Calculated properties

When Ba₇ZrN₆ [Pbcn, #60] is calculated with r2SCAN, the total magnetic moment per atom is 0.0 μ_B/atom.

We ran PBEsol on Ti₃ZnO [P4/mbm, #127] and found that its bulk resistivity at room temperature is 106 micro-ohm cm.

We ran r2SCAN on MgCu₂ [P6₃/mmc, #194] and found that its total magnetic moment per atom is 0.0 μ_B/atom.

When Gd₂Si₂O₇ [P2₁/c, #14] is calculated with HSE06, the computed VBM–CBM gap is 6.4 eV.

We ran HSE06 on CaMg₂Sb₂ [P-3m1, #164] and found that its E_form is -0.8 eV per atom.

When Cd(H2PO2)2 [C2/c] is calculated with r²SCAN+rVV10, the computed direct band gap is 5.31 eV.

When GaS₂ [P-1, #2] is calculated with HSE06, the computed VBM–CBM gap is 2.2 eV.

When ZnBe₃Te₄ [I-42m, #121] is calculated with r2SCAN, the crystallographic density D_x is 5.21 g/cm^3 and the cohesive energy E_c is 3.22 eV per atom.

When the (10-14) facet of KDyTe₂ [R-3m, #166] is calculated with r2SCAN (remark: 4f levels left out), the IP is 4.8 eV.

We ran PBEsol on the (0001) facet of Sc₂N [R-3m, #166] and found that its work function is 4.3 eV.

When YScV₂O₈ [I-4m2, #119] is calculated with r²SCAN+U, the lattice thermal conductivity along the a axis at 300 K from the Boltzmann transport equation with r2SCAN+U is 2.69 W/m-K, the κ_lat,b (300 K, BTE, r²SCAN+U) is 2.69 W/m-K, the r²SCAN+U Boltzmann transport lattice thermal conductivity κ_lat along [001] at 300 K is 3.17 W/m-K, the phonon thermal conductivity κ_ph in the direction where it is highest, from the Boltzmann equation with r2SCAN+U at 300 K is 3.17 W/m-K, the MFP above which phonons contribute half of κ_L at 300 K from the Boltzmann transport equation with r²SCAN+U is 4.9 nm and the average κ_L at 300 K without isotope scattering (r2SCAN+U, phonon BTE) is 2.85 W/m-K.

We ran r²SCAN+rVV10 on the (116) surface of D023-ZrGa3 [I4/mmm] and found that its surface energy σ is 1.5 J/m^2.

When TcCoGe4 [I4/mcm] is calculated with r2SCAN, the volume is 15 Å³/atom.

When Ag2S [Cmcm] is calculated with HSEsol (remark: without LO-TO splitting), the ω_max(Γ) is 319 cm^-1.

We ran r2SCAN on AuZn2 [I4/mmm] and found that its total magnetic moment per atom is 0.0 μ_B/atom.

We ran HSE06 on BaY2MgO5 [Pnma] and found that its total magnetic moment per atom is 0.0 μ_B/atom.

We ran r²SCAN+rVV10 on NiGaSn [F-43m, #216] and found that its E_form is -0.3 eV per atom.

When Zn₂PbSiAs₄ [I-4, #82] is calculated with r2SCAN, the total magnetic moment per atom is 0.0 μ_B/atom.

We ran r²SCAN+rVV10 on Na2MgSnTe4 [C2] and found that its total magnetic moment per atom is 0.0 μ_B/atom.

When Zn₃MnS₄ [P3m1, #156] is calculated with r2SCAN, the minimum optical phonon frequency at q = 0 is 52 cm^-1.

When MgNbFe₄ [F-43m, #216] is calculated with r2SCAN, the E_form is 0.0 eV per atom.

We ran r²SCAN+rVV10 on Cu2CdSiTe2Se2 [Fmm2] and found that its crystallographic density D_x is 5.71 g/cm^3, its decomposition energy (negative if stable) is 32 meV/atom and its cohesive energy E_c is 3.41 eV per atom.

When chalcopyrite BeSiSb₂ is calculated with r²SCAN+rVV10, the phonon thermal conductivity κ_ph in the direction where it is highest, from the Boltzmann equation with r2SCAN at 300 K is 82.06 W/m-K.

When BaMg₂V₂O₈ [I4₁/acd, #142] is calculated with r²SCAN+U, the bulk modulus B is 93 GPa.

When the (001) facet of K₂Zn₃SiAs₄ [Ibam, #72] is calculated with r2SCAN (remark: may be polar), the surface energy σ is 0.7 J/m^2.

We ran AMSET without the carriers' screening of phonons (r²SCAN's bands fitted to HSE06's, with spin-orbit coupling) on Rb2HgSnSe4 [I-42m] and found that its Fröhlich scattering fraction for electrons in the impurity-free crystal at 900 K is 96 %, its n-type power factor anisotropy at 900 K (AMSET, best-axis peak over worst-axis value at the same doping) is 2.7, its n-type PF_max at 900 K (AMSET, best axis) is 12.7 μW/(cm K²), its σ (AMSET, n_e = 10¹⁹ cm⁻³, T = 900 K) is 15 S/cm and its electron mobility at n = 10¹⁹ cm⁻³ and 900 K (AMSET) is 10 cm²/(V s).

When Ti₂Al₃ [P4/m, #83] is calculated with r2SCAN, the E_form is -0.5 eV per atom.

We ran r2SCAN on NbN [Fm-3m, #225] and found that its total magnetic moment per atom is 0.0 μ_B/atom.

When CeIr₂P₂ [P4/nmm, #129] is calculated with r2SCAN, the bulk modulus B is 189 GPa.

Experimentally, Tl2GeSe3 (P-1) has a band gap of 1.7 eV (triclinic). We ran HSE06 on Tl₂GeSe₃ [P-1, #2] and found that its computed VBM–CBM gap is 1.6 eV.

When NiSeO₄ [Cmcm, #63] is calculated with r²SCAN+U, the MFP above which phonons contribute half of κ_L at 300 K from the Boltzmann transport equation with r²SCAN+U is 38.4 nm, the four-phonon contribution to the total scattering rate of heat-carrying phonons at 300 K (BTE, r2SCAN+U) is 4.2 % and the r2SCAN+U isotope effect P = κ_pure/κ_nat − 1 on the lattice thermal conductivity at 300 K is 1.6 %.

We ran r²SCANh on AcBiO₃ [P2₁/c, #14] and found that its high-frequency dielectric constant is 4.99, its minimum optical phonon frequency at q = 0 is -73 cm^-1 and its maximum zone-center phonon frequency with LO-TO splitting is 610 cm^-1.